Computed values

Compound	Symmetry	Functional	E_form [eV/atom]
CsRh(HF2)F4	P-1	r2SCAN	-2.08